DFT results

1. SnSe2 [Pa-3, cubic]: optB88-vdW energy relative to the octahedral (1T) structure 33.88 meV/atom
2. HfS2 [P6_3/mmc, hexagonal]: PBE (remark: doubtful: it includes the strain energy of another functional's geometry) energy relative to the octahedral (1T) structure 229.8 meV/atom
3. MgCl2 [Fm-3m, cubic]: PBE+D3(BJ) energy relative to the octahedral (1T) structure 314.3 meV/atom
4. 4H-SnS2 [P63mc]: PBE+D3(BJ) energy relative to the octahedral (1T) structure 0.860 meV/atom
5. CrSe2 [P63/mmc]: LDA (VWN) (remark: doubtful: it includes the strain energy of another functional's geometry) energy relative to the octahedral (1T) structure -153.4 meV/atom
6. HfSe2 [P6_3/mmc, hexagonal]: LDA+SOC (remark: doubtful: it includes the strain energy of another functional's geometry) energy relative to the octahedral (1T) structure 168.2 meV/atom